Computed values

Calculations on Cu2ZnGeTeSe3 (space group P1) with r²SCAN (remark: doubtful: the gap is so narrow that the bands may be inverted) yield a hole mass (harmonic mean over directions) of 0.151 m_e.
With rVV10, we obtain for Ge6SeS5 (space group Cm) (remark: doubtful: it relaxed to a cell whose proportions differ from the given one's by over 8%) a volume of 23 Å³/atom.
Calculations on TeSe3O (space group P1) (biaxially strained by -2% in the (010) plane) with r²SCAN yield a calculated smallest direct gap of 1.665 eV.
With GGA-PBEsol, we obtain for Ta2AgPd3 (space group Pm) a bulk modulus of 214 GPa.